At the DFT-PBEsol level, Au1 Cl3 Cs3 K1 (P4/mmm) shows a mean clamped-ion dielectric constant of 2.860 and a mean long-wavelength refractive index of 1.691.
At the DFT-r2SCAN level, O6 Pb1 Se2 (P2_1/c) shows a mean clamped-ion dielectric constant of 4.105 and a mean long-wavelength refractive index of 2.026.
According to DFT-PBEsol, Au2 Cs3 P2 Rb1 (Pm) (remark: doubtful) has a mean clamped-ion dielectric constant of 7.374 and a mean long-wavelength refractive index of 2.716.
According to DFT-PBEsol, Ag1 In1 Se4 Si1 (I-4) (remark: doubtful) has a mean clamped-ion dielectric constant of 8.696 and a mean long-wavelength refractive index of 2.949.
At the DFT-PBEsol level, InHF2 (C2/m) shows a mean clamped-ion dielectric constant of 2.891 and a mean long-wavelength refractive index of 1.700.
At the DFT-r2SCAN level, In2 S1 Se2 (I4_1md) shows a mean clamped-ion dielectric constant of 4.819 and a mean long-wavelength refractive index of 2.195.
At the DFT-PBEsol level, In3 N7 Sc4 (R-3m) (remark: doubtful) shows a mean clamped-ion dielectric constant of 10.48, a lattice thermal conductivity at 300 K, averaged over x, y and z of 9.328 W/(m K), a κL perpendicular to c at 300 K of 10.74 W/(m K), a c-axis phonon thermal conductivity κph at T = 300 K of 6.501 W/(m K), an average lattice thermal conductivity of the isotopically pure crystal at 300 K of 9.334 W/(m K) and a mean long-wavelength refractive index of 3.237.
At the DFT-r2SCAN level, K1 Li1 Na1 Se4 V1 (I-4) (remark: doubtful) shows a mean clamped-ion dielectric constant of 5.263 and a mean long-wavelength refractive index of 2.294.